Computed values

InCuO in Cmme by PBEsol+D3 → mean density of states in a window of roughly ±0.2 eV centred on EF 0.110 states/eV per atom
Mn₂IrAl₂B₂ in Cmmm, No. 65 by r²SCAN → mean density of states in a window of roughly ±0.2 eV centred on EF 0.499 states/eV per atom, spin polarisation in the vicinity of the Fermi level 2.76 %, maximum local spin moment 1.820 μ_B
KPtH₃ in P6₃/mmc, No. 194 by r²SCAN (remark: doubtful) → mean density of states in a window of roughly ±0.2 eV centred on EF 0.083 states/eV per atom
B2 PdAl in Pm-3m by WC → mean density of states in a window of roughly ±0.2 eV centred on EF 0.319 states/eV per atom, average Fermi velocity 9.751 10⁵ m/s
MoGa6 in Fm-3m by GGA-PBEsol → mean density of states in a window of roughly ±0.2 eV centred on EF 0.837 states/eV per atom
VSCl in C2/m, No. 12 by r2SCAN+rVV10 → mean density of states in a window of roughly ±0.2 eV centred on EF 0.552 states/eV per atom
Ru₂Co₂Ag in I4mm, No. 107 by r²SCAN → mean density of states in a window of roughly ±0.2 eV centred on EF 1.066 states/eV per atom, spin polarisation in the vicinity of the Fermi level -17.21 %, maximum local spin moment 1.965 μ_B
D022 NbPd3 in I4/mmm, +1.5% biaxial strain in the (110) plane by GGA-PBEsol → mean density of states in a window of roughly ±0.2 eV centred on EF 0.477 states/eV per atom, average Fermi velocity 4.503 10⁵ m/s, energy relative to the unstrained structure 8.057 meV atom⁻¹, average in-plane stress (tensile positive) 5.925 GPa
Zr2O in P-3m1 by r²SCAN → mean density of states in a window of roughly ±0.2 eV centred on EF 0.291 states/eV per atom, average Fermi velocity 5.595 10⁵ m/s, Voigt–Reuss–Hill shear modulus 96.25 GPa, Young's modulus (Voigt–Reuss–Hill average) 243.3 GPa, elastic tensor component C11 309.1 GPa, elastic tensor component C12 88.81 GPa
ScAg₅ in C2/m, No. 12 by HSEsol → mean density of states in a window of roughly ±0.2 eV centred on EF 0.369 states/eV per atom
LaCuO₃ in R3̄c, No. 167 by HSE → mean density of states in a window of roughly ±0.2 eV centred on EF 0.169 states/eV per atom
GeSiC₂ in Pmm2, No. 25 by GGA-PBEsol → mean density of states in a window of roughly ±0.2 eV centred on EF 0.266 states/eV per atom, average Fermi velocity 7.609 10⁵ m/s
NbCr₃C₄ in Pm3̄m, No. 221, -2% biaxial strain in the (001) plane by GGA-PBEsol → mean density of states in a window of roughly ±0.2 eV centred on EF 0.932 states/eV per atom, spin polarisation in the vicinity of the Fermi level 37.20 %, maximum local spin moment 0.844 μ_B, MAE (positive for easy axis) 0.001 meV atom⁻¹, uniaxial magnetocrystalline anisotropy constant Ku (positive for easy axis) 0.027 MJ/m³, orbital magnetic moment μL of the most magnetic species -0.009 μ_B
La₂Ru₂CPb₂ in C2/m, No. 12, at 2 GPa by HSE → mean density of states in a window of roughly ±0.2 eV centred on EF 0.393 states/eV per atom
BaSrCrSnO₆ in F4̄3m, No. 216, -1.5% biaxial strain in the (001) plane by r²SCAN → mean density of states in a window of roughly ±0.2 eV centred on EF 0.154 states/eV per atom, spin polarisation in the vicinity of the Fermi level 100 %, maximum local spin moment 1.960 μ_B, energy relative to the unstrained structure 0.410 meV atom⁻¹, average in-plane stress (tensile positive) -3.905 GPa
Mg₂Ni₂Si₃ in C2/m, No. 12, +2% uniaxial strain along [100] by LDA → mean density of states in a window of roughly ±0.2 eV centred on EF 0.298 states/eV per atom